Compound & Symmetry & Case & Method & Remark & E$_f$ [eV] \\
\hline
Ga2Al2NP3 & P1 & neutral P vacancy (site 2 of 3), 32-atom cell, from the pure elements & r²SCAN+D3(BJ) & - & 3.0 \\
MoMgF$_5$ & C2/c, no. 15 & neutral F vacancy (site 3 of 3), pure-element reservoirs, 28-atom supercell & r2SCAN & not the ground state & 5.8 \\